Simulation summary

Task: estimate the HSE06 result for calcium indium sulfide (Imma).
Answer: calculated direct gap Eg^dir 1.38 eV and bandgap calculated with spin–orbit coupling (SOC) 1.38 eV
Measurements on CaIn2S4 (Fd-3m) find an optical gap of 2.03 eV (powder, direct, hydrothermal microspheres, UV-Vis DRS Tauc plot).

Q: What does r2SCAN+rVV10 give for ScZr3N4 (Pm-3m)?
A: The magnetization M is 0.00 Bohr magnetons per atom.

Task: estimate the r2SCAN+rVV10 result for NaInTe2 (I4/mcm).
Answer: mass density 5.28 g/cm3, formation energy with respect to competing phases -18 meV/atom and E_coh 2.91 eV per atom

Q: What does r2SCAN give for La3IrO7 (Cmcm)?
A: The particle elongation (Gibbs–Wulff construction) is 1.05, the equilibrium crystal shape (ECS) flatness is 1.06, the proportion of the equilibrium particle surface occupied by the dominant facet type is 36 %, the area-weighted mean surface energy from the Wulff construction is 1.03 J m⁻², the formation energy at a particle size of 5 nm is -2.738 eV per atom and the degree of sphericity of the equilibrium crystal habit is 0.917.

Q: What does r2SCAN give for BiAsS3 (Pna21)?
A: The formation energy from the elements is -0.26 eV per atom.

Task: estimate the derived from HSE06, and from the study of doping limits (r2SCAN, against HSE06's band edges) result for ordered Ga0.2Al0.8Sb (Imm2).
Answer: energy span from the hole-doping limit to the electron-doping limit 2.13 eV

Q: What does DD-r2SCANH with spin-orbit coupling give for LaBiO2I2 (Pmma)?
A: The DD-r2SCANH minimum direct gap minus fundamental gap is 0.00 eV.

Q: What does r2SCAN give for YHf3N4 (R-3m)?
A: The area-weighted mean surface energy from the Wulff construction is 1.577 J m⁻², the proportion of the equilibrium particle surface occupied by the dominant facet type is 89 %, the equilibrium crystal shape (ECS) flatness is 1.03, the particle elongation (Gibbs–Wulff construction) is 1, the degree of sphericity of the equilibrium crystal habit is 0.82 and the formation energy at a particle size of 5 nm is -1.748 eV per atom.

Task: estimate the r2SCAN+D4 result for TaS5 (001) (P21/m).
Answer: surface formation energy 0.12 J m⁻²

Q: What does r2SCAN give for GdPdIn (101) (Pnma)?
A: The vacuum work function is 4.02 eV.

Task: estimate the r2SCAN+rVV10 result for the neutral Tl vacancy in TlEr3Te2 (Immm) (μ_Tl at the Tl-rich limit).
Answer: E_f 2.32 eV

Q: What does rev-vdW-DF2 give for rhombohedral Sb2Te3 (R-3m)?
A: The magnetization M is 0.00 Bohr magnetons per atom.

Q: What does r2SCAN give for MgTi3N4 (Pm-3m)?
A: The mass density is 4.90 g/cm3, the formation energy with respect to competing phases is 7 meV/atom, the E_coh is 6.13 eV per atom and the DOS at the Fermi level is 0.24 per eV per atom.

Task: estimate the r2SCAN result for ScIr2In (110) (P4/mmm).
Answer: vacuum work function 4.29 eV

Q: What does G0W0 from r2SCAN give for KNaPrNbO5 (P4/nmm) (start: r²SCAN) (remark: 4f levels left out)?
A: The minimum direct gap from r²SCAN-based G₀W₀ is 5.50 eV and the G₀W₀/r²SCAN gap difference Eg(direct) − Eg(fundamental) is 0.00 eV.

Task: estimate the r2SCAN result for Ca2AuZn5 (021) (Cmcm).
Answer: vacuum work function 3.13 eV